Simulation summary

| compound | symmetry | method | remark | direct absorption onset at α = 1 μm⁻¹ [eV] | calculated onset energy in excess of the band gap Eg [eV] | direct absorption onset at α = 10 μm⁻¹ [eV] | α_dir(589 nm) [per μm] | limiting efficiency of a 0.5-micrometre-thick solar cell based on the direct absorption spectrum [%] |
|---|---|---|---|---|---|---|---|---|
| rubidium aluminum chloride (RbAlCl4) | Pnma, No. 62 | r2SCAN+rVV10 shifted to the HSE06 gap | - | 7.18 | 0.32 | 7.87 | 0.00 | 0.0 |
| Tl4As2O7 | P-3m1 | r2SCAN shifted to the HSE06 gap | - | 3.84 | 0.48 | 4.26 | 0.00 | 0.3 |
| ErCuTe2O6Br | P21/c, No. 14 | r2SCAN shifted to the HSE06 gap | 4f levels left out | 3.54 | 0.07 | 3.62 | 0.00 | 1.0 |
| CsAgLaCl5 | C2/c | r2SCAN+rVV10 shifted to the HSE06 gap | - | 4.99 | 0.11 | 5.32 | 0.00 | 0.0 |
| MgKP3O9 | P-6c2, No. 188 | r2SCAN shifted to the HSE06 gap | - | 8.49 | 1.48 | 9.22 | 0.00 | 0.0 |
| C5H6N2OS | P21/c | r2SCAN+rVV10 shifted to the HSE06 gap | - | 3.79 | 0.05 | 3.93 | 0.00 | 0.3 |
| copper cadmium chloride (Cu2Cd3Cl8) | C2/m, No. 12 | r2SCAN+rVV10 shifted to the HSE06 gap | - | 3.45 | 0.23 | 4.78 | 0.00 | 1.4 |
| C7H5N3OS | P21/c | r2SCAN+rVV10 shifted to the HSE06 gap | - | 3.38 | 0.02 | 3.45 | 0.00 | 1.8 |
| Na2CoH2P2O6 | P212121, No. 19 | r2SCAN+U shifted to the HSE06 gap | - | 5.10 | 0.19 | 5.90 | 0.00 | 0.0 |
| NaGaSe2O8 | C2/m, No. 12 | r2SCAN shifted to the HSE06 gap | - | 5.43 | 0.66 | 6.19 | 0.00 | 0.0 |
| barium lutetium oxide (Ba3Lu4O9) | R3, No. 146 | r2SCAN shifted to the HSE06 gap | - | 5.06 | 0.06 | 5.56 | 0.00 | 0.0 |
| Pr3WO6(BO3) | P63 | r2SCAN shifted to the HSE06 gap | 4f levels left out | 5.06 | 0.17 | 5.39 | 0.00 | 0.0 |
| In3GaO6 | R-3 | r2SCAN shifted to the HSE06 gap | - | 3.56 | 0.56 | 4.21 | 0.00 | 1.1 |
| SrCaFeP2O8 | P-1, No. 2 | r2SCAN+U shifted to the HSE06 gap | - | 4.45 | 0.41 | 6.72 | 0.00 | 0.0 |
| Mn3GeBr8 | R-3m, No. 166 | r2SCAN+U+rVV10 shifted to the HSE06 gap | - | 4.08 | 0.29 | 4.23 | 0.00 | 0.0 |
| NaCu4O9P2Cl | P21/c, No. 14 | r2SCAN shifted to the HSE06 gap | - | 3.56 | 0.13 | 3.76 | 0.00 | 1.2 |
| potassium protactinium sulfide (KPaS3) | R-3, No. 148 | r2SCAN+rVV10 shifted to the HSE06 gap | - | 3.04 | 0.11 | 3.23 | 0.00 | 4.1 |
| calcium magnesium bromide (CaMg2Br6) | C2/m, No. 12 | r2SCAN+rVV10 shifted to the HSE06 gap | - | 5.54 | 0.12 | 6.19 | 0.00 | 0.0 |
| RbPaP2O8 | P-3, No. 147 | r2SCAN shifted to the HSE06 gap | - | 4.97 | 0.48 | 5.06 | 0.00 | 0.0 |
| clinopyroxene MnCaGe2O6 | - | r2SCAN+U shifted to the HSE06 gap | - | 3.80 | 0.88 | 5.50 | 0.00 | 0.8 |
| FePO4 | P-1, No. 2 | r2SCAN+U shifted to the HSE06 gap | - | 4.16 | 0.06 | 4.28 | 0.00 | 0.0 |
| C7H16N8O4S2 | C2, No. 5 | r2SCAN+rVV10 shifted to the HSE06 gap | - | 4.32 | 0.00 | 4.56 | 0.00 | 0.0 |
| CoP4O12 | P-1, No. 2 | r2SCAN+U shifted to the HSE06 gap | - | 2.99 | 0.06 | 3.09 | 0.00 | 4.6 |
| Tl2ZrB2O6 | R-3m, No. 166 | r2SCAN+rVV10 shifted to the HSE06 gap | - | 4.78 | 0.00 | 4.83 | 0.00 | 0.0 |
| InCsP2S7 | C2, No. 5 | r2SCAN+rVV10 shifted to the HSE06 gap | - | 3.37 | 0.22 | 3.60 | 0.00 | 2.2 |
| rubidium plutonium fluoride (Rb3PuF6) | P21/c, No. 14 | r2SCAN shifted to the HSE06 gap | - | 5.80 | 2.31 | 6.14 | 0.00 | 0.0 |
| KPbBr3 | R3c | r2SCAN+rVV10 shifted to the HSE06 gap | - | 3.28 | 0.01 | 3.72 | 0.00 | 2.3 |
| MgNa2I2Br2 | Cmmm, No. 65 | r2SCAN+rVV10 shifted to the HSE06 gap | - | 5.00 | 0.24 | 5.72 | 0.00 | 0.0 |
| ScAcTeO6 | P312, No. 149 | r2SCAN shifted to the HSE06 gap | - | 5.42 | 0.64 | 5.88 | 0.00 | 0.0 |
| C12H8CdN2O3S2 | P-1, No. 2 | r2SCAN+rVV10 shifted to the HSE06 gap | - | 3.51 | 0.17 | 3.72 | 0.00 | 1.1 |
| C6H4N2O10Zn | C2/c, No. 15 | r2SCAN+rVV10 shifted to the HSE06 gap | - | 3.09 | 0.01 | 3.26 | 0.00 | 3.5 |
| Ca2P2O7 | C2/m, No. 12 | r2SCAN shifted to the HSE06 gap | - | 7.83 | 0.66 | 8.68 | 0.00 | 0.0 |